Computed values

Compound, Symmetry, Functional, Electronic dielectric constant, Ionic dielectric constant, Real part of the refractive index, Birefringence, Normal-incidence reflectance below the band gap, αe [Å³ per formula unit]
Ba2LaBiO6, C2/m, r²SCAN, 4.45, 19.3, 2.11, 0.025, 0.127, 21.8